DFT results

| Compound | Space group | System | experimental value | Method | Remark | Result |
|---|---|---|---|---|---|---|
| LiMnAs | P4/nmm, #129 | - | - | r²SCAN linear response | - | Curie-Weiss temperature from linear response -3119 K |
| LiB5S2 | I422, #97 | - | - | DFT-PBE | - | net magnetization 0.00 μB per atom |
| Fr4TlIBr4 | R3m, #160 | - | - | DFT-HSE06 | - | calculated band gap 4.55 eV |
| CoCrF6 | P-1, #2 | - | - | r²SCAN+U | - | volume per atom 11.6 Å^3/atom |
| CsSrBrCl2 | Pnma, #62 | - | - | DFT-PBE | - | formation energy -2.23 eV per atom |
| L21 Ru2MnGe | - | double counting: fixed, kelvin: 600 | - | PBEsol+DMFT at 600 K with a fixed double counting | - | magnetic-ion character at the poorer band edge in DMFT, set to 0 if gapless or if a wide band determines the gap 0.0 % |
| Rb2FeO3 | C2/c | transition: Néel | - | r²SCAN+U fit to orders | - | Weiss temperature θ from a fit to spin-configuration energies -247 K; magnon bandwidth W from a fit to the energies of magnetic configurations 33 meV; magnon velocity from energy mapping 13.3 km s⁻¹ |
| Na3NiF6 | P-1, #2 | - | - | r²SCAN+U | - | net magnetization 0.10 μB per atom |
| AuAlS2 | P3m1, #156 | - | - | DFT-HSE06 | - | net magnetization 0.00 μB per atom |
| A15 W3Si | - | - | - | DFT-r2SCAN | - | formation energy -0.06 eV per atom |
| K6Ni7F21 | R-3, #148 | - | - | r²SCAN+U | - | volume per atom 12.9 Å^3/atom |
| RbTlSe | Pnma | - | - | r²SCAN+rVV10 | - | shear modulus 8 GPa; elastic modulus 20 GPa |
| Mn3CrO8 | C2/m, #12 | - | - | r²SCAN+U | - | formation energy -1.89 eV per atom |
| MgHf2O5 | C2/m, #12 | - | - | DFT-HSE06 | - | calculated minimum direct energy gap 5.94 eV; theoretical density 7.75 g/cm3; decomposition energy (negative if stable) 137 meV/atom |
| Pb3Ir2Te3 | R-3, #148 | - | - | r²SCAN+rVV10 | - | volume per atom 27.4 Å^3/atom |
| SrAgSeF | P4/nmm | - | - | DFT-HSE06 | - | calculated band gap 2.12 eV |
| BaLa2O4 | I-42d, #122 | - | - | a learned potential, on a structure that the potential relaxed and DFT didn't | - | mean atomic volume of the structure optimised with a machine-learned potential and not with DFT 16.19 Å^3/atom; MLIP formation energy (MLIP-relaxed structure, no DFT relaxation) -3.406 eV per atom; MLIP energy above competing phases (MLIP-relaxed structure, no DFT relaxation) 106 meV/atom |
| Ba2HOCl | Cmme, #67 | - | - | DFT-HSE06 | - | calculated minimum direct energy gap 4.92 eV |
| Cs2Ni3In5 | R-3m, #166 | - | - | DFT-r2SCAN | - | net magnetization 0.00 μB per atom |
| Sr2CdUO6 | P21/c | - | - | r²SCAN+U | - | volume per atom 15.0 Å^3/atom |
| MnPdF6 | R-3, #148 | - | - | r²SCAN+U | - | theoretical density 4.62 g/cm3; decomposition energy (negative if stable) -12 meV/atom |
| KOH·2H2O | Pmm2, #25 | - | - | r²SCAN+rVV10 | - | net magnetization 0.00 μB per atom |
| cubic SiP2 | - | - | - | r²SCAN+rVV10 | - | net magnetization 0.00 μB per atom |
| Li2CoF4 | P-1 | - | - | DFT-r2SCAN | the magnetic order is undecided | net magnetization 0.26 μB per atom |
| NaPaF6 | P4_2/m, #84 | - | - | r²SCAN+rVV10 | - | net magnetization 0.00 μB per atom |
| Li3Nd2LuSe4S2 | P-3m1 | - | - | DFT-r2SCAN | - | formation energy -1.95 eV per atom |
| Y12Ni4Cu3 | Immm, #71 | - | - | DFT-r2SCAN | - | formation energy -0.19 eV per atom |
| GaAlB2S6 | P1, #1 | - | - | a learned potential, on a structure that the potential relaxed and DFT didn't | - | mean atomic volume of the structure optimised with a machine-learned potential and not with DFT 16.80 Å^3/atom; MLIP formation energy (MLIP-relaxed structure, no DFT relaxation) -0.753 eV per atom; MLIP energy above competing phases (MLIP-relaxed structure, no DFT relaxation) 53 meV/atom |
| HgSe | I4, #79 | - | HgSe (F-43m): cohesive energy = 1.82 eV per atom (298 K); HgSe (tiemannite, F-43m): density = 8.19 g/cm³ | DFT-r2SCAN | - | theoretical density 5.99 g/cm3; decomposition energy (negative if stable) 78 meV/atom; cohesive energy 1.68 eV per atom |
| ordered ScMg1.5Zn3.5 | P-3m1, #164 | - | - | DFT-r2SCAN | - | net magnetization 0.00 μB per atom |
| MgNiGeO4 | Imma | - | - | DFT-r2SCAN | - | calculated minimum direct energy gap 2.97 eV |
| CaTiSiO5 | Cmme, #67 | - | - | DFT-r2SCAN | - | shear modulus 51 GPa; elastic modulus 132 GPa |